First-principles data

formula; case; functional; remark; harm. freq. [cm^-1]; ω_harm (D in place of H) [cm^-1]
H-covered Si(001)-2×1; "band of the rock of BH2 bonded to Ge and Si (mixed with the bend of SiH bonded to three Si; one mode per cell) at the reacting site after the step BH3(g) + H* → BH2* + H2(g) (at a surface Ge atom next to Si), 2.4 nm² cell"; r²SCAN+rVV10; the product may have lower forms; 604; 474